Compound  Space group  Functional  Average bond length from Ti to its 15 closest atoms [Å]
Hf3TiCr2Si4  Amm2, No. 38  PBEsol  2.945